Computed values

At the LAK on r²SCAN geometries level, a Ga atom (bonded to 4 O at 1.83 to 1.84 Å) in amorphous InGaZnO_x (In/Ga/Zn molar ratio 1/2/1) (defect-free, melt-quenched sample 8) (remark: such values missed their lab check; a learned potential made the glass; the sign means little, as η is near 1) shows a ⁷¹Ga QCC (C_Q) of -3.3 MHz.

According to HSE06 on r²SCAN geometries, F-substituted GaN (P63mc, N-site dopant fraction 6.25%, dopant concentration 2.7×10²¹ cm⁻³) (periodic charge-neutral dopants, lattice of the undoped crystal from r2SCAN, site point group m, no spin-orbit coupling) (remark: not checked against measurements; another form is close in energy, and other methods may prefer it; the conduction band edge is ill-defined) has an energy shift on doping of the lowest component of the split conduction band minimum of -2.608 eV, a spectral weight of the lowest level formed by splitting of the conduction band edge E_c of 22 %, a dopant-induced shift of the second-lowest CBM sublevel of 0.533 eV and a fraction of conduction-band-edge spectral weight in the second lowest of the split levels of 68 %.

At the RPBE level, isolated Mg(ads) at step B (triangular microfacet) of Hf(0001) (remark: the same calculation in r2SCAN+rVV10 missed its lab check on barriers) shows an E_d on the upper terrace (hop mechanism) of 0.125 eV, an E_ex for descent of the step (from the upper edge) of 0.932 eV and a step-edge (Ehrlich–Schwoebel) barrier for interlayer exchange, descent saddle minus terrace saddle of 0.838 eV.

At the optB88-vdW//rev-vdW-DF2 level, the elementary step RuCl2(CO)3* → RuCl2(CO)2* + CO* on Ru(0001) at an Al precoverage of 13.8 nm⁻² (slab cell with a surface area of 1.02 nm²) (remark: the same calculation in rev-vdW-DF2 missed its lab check on clean surfaces' barriers; the surface itself rearranges; only an estimate, as no saddle converged) shows an E_TS − E(gas-phase reactant) of -2.36 eV and an E_TS(covered) − E_TS(clean), both relative to the gas phase of 2.18 eV.